Within r2SCAN, CaAu4In2 (space group I4/mmm, tetragonal) (-1% (100) biaxial strain) is found to have a calculated bandgap energy of 0.00 eV.
HgZnSn2Sb4 (space group Ama2, orthorhombic) was studied in MACE-MPA-0 (machine-learned potential), where its mean atomic volume equals 34.1 Å³/atom.
Hf3FeIr2 (space group P4/mmm, tetragonal) was studied in optB88-vdW, where its density of electronic states g(E) within roughly 0.2 eV on either side of the Fermi level equals 0.686 states/eV per atom, its spin polarisation of the electronic states near the Fermi level equals 27.79 % and its largest on-site spin moment equals 0.974 μB.
CrAu2 (space group Pnma, orthorhombic) (P = 3 GPa) was studied in TASK, where its net spin moment equals 0.00 μB per atom.